compound & symmetry & case & theory & remark & result \\
\hline
Nb2W4IrPt & Pm & - & PET-OMat-S (machine-learned potential) & - & B$_0$ 261 GPa \\
lithium bismuthate & R$\bar{3}$c, rhombohedral & - & DFT-PBE & doubtful & orientationally averaged effective hole mass (harmonic average) 3.103 m0 \\
ordered Ga$_{0.5}$Al$_{0.25}$In$_{0.25}$P & P$\bar{4}$2m, tetragonal & m/n superlattice, m = 1, n = 1 & GFN1-xTB (tight binding) & - & mean atomic volume 22.9 Å³/atom \\
Sc2Ag4MgAl & P4/mmm & 1 + 1 superlattice & LDA (VWN) & - & electronic DOS in a window of about ±0.4 eV centered on the Fermi energy 0.520 states/eV per atom \\
ordered In$_{0.5}$Ga$_{0.5}$S & - & ultrathin sheet, bilayer, one layer rotated by 180°, S directly above S & PBE+rVV10L & doubtful & IP 6.44 eV \\
FeCoPt$_3$PdNi$_2$ & Pmm2, orthorhombic & m/n superlattice, m = 2, n = 2 & SevenNet-0 (machine-learned potential) & - & mean atomic volume 13.5 Å³/atom \\
NaCl-type barium telluride & - & - & GW (G₀W₀@PBEsol) & - & computed energy gap 2.44 eV \\
CuTaO$_3$ & R$\bar{3}$c, rhombohedral & - & DFT-PBEsol & - & CBM effective mass 0.57 m0 \\
indium monoselenide & - & ultrathin sheet, bilayer, one layer rotated by 180°, Se directly above Se & PBE+D3(BJ) & - & a 4.024 angstrom; mean nearest-neighbor separation 2.661 angstrom; vertical distance between the top and bottom atoms 14.48 angstrom; center-to-center interlayer distance 9.088 angstrom \\
gallium selenide & - & ultrathin sheet, 180°-twisted bilayer with Se in the hollow position & DFT-HSE06 & - & electron affinity χ 3.46 eV \\
ZrRu$_3$C & Pm$\bar{3}$m, cubic & - & SevenNet-0 (machine-learned potential) & - & formation energy from the elements -0.33 eV atom⁻¹ \\
PtAu & Cmmm, orthorhombic & m/n superlattice, m = 1, n = 1 & DFT-PBEsol & - & D$_{calc}$ 20.23 g/cm3; mean nearest-neighbor separation 2.778 angstrom; a 2.778 angstrom; b-axis lattice constant 4.811 angstrom; unit-cell parameter c 4.815 angstrom; mean separation ⟨d⟩ between gold and its 10 closest neighbors 2.778 angstrom \\